* MoPd9Ta2 (space group P4/mmm), +3.6% biaxial strain parallel to (001): EAM (force field) mean atomic volume 15.6 Å³/atom
* Ba2MnO3 (space group P-3m1), at 4 GPa: PBEsol+DMFT long-time d-shell moment in the paramagnet (maximum over sites) 4.877 Bohr magnetons, instantaneous d-shell moment (maximum over sites) 4.890 Bohr magnetons
* Cs2NbO3F (space group I4mm), on the lattice of Rb2NbO3F: PBEsol calculated smallest direct gap 2.478 eV
* monoclinic CBr4 (space group C2/c), at 6 GPa: rVV10 (remark: without LO-TO splitting) highest phonon wavenumber at q = 0 (without LO–TO splitting) 625 cm⁻¹
* Mo3SSe5 (space group Cm), +1.5% biaxial strain parallel to (001): MACE-MPA-0+D3(BJ) (machine-learned potential) mean atomic volume 20.3 Å³/atom
* Bi2P2ScTi3 (space group P3m1), P3m1 ordering, 24% unlike pairs: PBEsol (remark: doubtful: a label or description may not fit the structure that was computed) electronic density of states near the Fermi level (within about 0.4 eV) 0.644 states/eV per atom
* MnNiSe2O8 (space group P-3m1): PBEsol (remark: not the ground state) heat of formation -0.70 eV atom⁻¹
* LaPtInO6 (space group P312), on the lattice of LaPtAlO6: OFR2 electronic density of states near the Fermi level (within about 0.2 eV) 0.835 states/eV per atom
* CrNi6Sb (space group P4/mmm), under uniaxial strain of +0.8% in the [110] direction: MACE-MPA-0 (machine-learned potential) strain-induced change in total energy 0.486 meV/atom, uniaxial tensile stress (negative in compression) 1.588 GPa
* Ni3Pt4Cu (space group P4/mmm): SevenNet-l3i5 (machine-learned potential) modulus of rigidity (Hill average) 81.79 GPa, modulus of elasticity (Hill average) 216.1 GPa, single-crystal elastic constant C11 341.5 GPa, single-crystal elastic constant C12 106.9 GPa, single-crystal elastic constant C13 165.4 GPa, single-crystal elastic constant C33 254.9 GPa
* Hg2Mg2S5Sn (space group R3m): HSE06 (remark: doubtful: it includes the strain energy of another functional's geometry) heat of formation -0.66 eV atom⁻¹
* S4SiZr (space group I41/amd): MS-B86bl mean atomic volume 21.6 Å³/atom
* BaSrCaPbSe4 (space group P1): HSE06 heat of formation -1.82 eV atom⁻¹
* La4Au3Pb (space group Pmm2): r2SCAN mean atomic volume 29.4 Å³/atom
* HfO6SiZr (space group P3m1): HSEsol calculated smallest direct gap 3.804 eV
* Ca2Rh3Zn (space group R-3m), under uniaxial strain of -1% in the [0001] direction: SOGGA electronic density of states near the Fermi level (within about 0.2 eV) 0.876 states/eV per atom, strain-induced change in total energy 0.920 meV/atom, uniaxial tensile stress (negative in compression) -1.722 GPa
* Pb4SSe2Te (space group R3m): PBE0 calculated smallest direct gap 1.476 eV
* Li2HgBr4 (space group Ama2): r2SCAN+SOC calculated energy band gap 2.28 eV
* Co3GaSe8V (space group R3m): PET-OMat-S (machine-learned potential) lowest zone-centre optic mode frequency (negative when imaginary) 90.37 cm⁻¹
* AuPd5 (space group C2/m): HSE06 electronic density of states near the Fermi level (within about 0.2 eV) 0.988 states/eV per atom
* Ga7Ti (space group Fm-3m), +0.5% biaxial strain parallel to (001): PBEsol+SOC electronic density of states near the Fermi level (within about 0.2 eV) 0.531 states/eV per atom, strain-induced change in total energy 0.305 meV/atom, mean in-plane normal stress in the tension-positive convention 0.559 GPa
* Li2MgS4Si (space group Aem2): PBEsol ρ_calc 2.003 g/cm³, average distance from each atom to its closest neighbor 2.198 Å, lattice parameter a 7.990 Å, lattice constant b 7.405 Å, c-axis lattice parameter 10.90 Å
* B2Ba2MnO6 (space group C2/m), collinear AFM, moments changing sign from one (010) plane to the next: PBEsol mean atomic volume 12.7 Å³/atom
* MoSe4Ta2Te2 (space group P3m1), +4.5% biaxial strain parallel to (0001): rVV10 electronic density of states near the Fermi level (within about 0.2 eV) 0.754 states/eV per atom, strain-induced change in total energy 46.67 meV/atom, mean in-plane normal stress in the tension-positive convention 6.192 GPa